Computed values

step HCOOH* → HCOO* + H* on p-cymene-precovered Ru(10-15) (0.6 p-cymene/nm²), 1.69 nm² cell, cymene: p-cymene
functional: harmonic transition-state theory on r2SCAN+rVV10//rev-vdW-DF2
remark: the same calculation in rev-vdW-DF2 missed its lab check on clean surfaces' barriers; the search may have missed a lower arrangement of the layer
log10 of the backward rate constant in site⁻¹ s⁻¹ at 300 °C and unit coverages: -2.6

the reaction Rh(cyclo[C(CHCH3)CHCHCHCH])* → Rh* + cyclo[C(CHCH3)CHCHCHCH]* on Rh(100)
functional: harmonic transition-state theory on RPBE//rev-vdW-DF2
remark: DFT didn't follow the whole path
log10 of the backward rate constant in site⁻¹ s⁻¹ at 300 °C and unit coverages: 5.6